## SnGeSi(100) [C2/m], 12.4 Å thick hydrogen-passivated film
HSE06 results
conduction band minimum below the vacuum level: 3.65 eV

## ordered GeS$_{0.4}$Te$_{0.6}$(010) [Cm], thickness t = 8.0 Å
PBEsol results
conduction band minimum below the vacuum level: 4.11 eV

## ordered Sn$_{0.75}$Ge$_{0.25}$S$_{0.25}$Se$_{1.75}$ [Pm], freestanding sheet, 1 layer thick
PBE0@PBE results
remark: doubtful
conduction band minimum below the vacuum level: 4.93 eV

## ordered Hf$_{0.5}$Ti$_{0.5}$O$_{2}$(110) [Pmc2$_{1}$], thickness t = 3.6 Å
LDA results
conduction band minimum below the vacuum level: 4.04 eV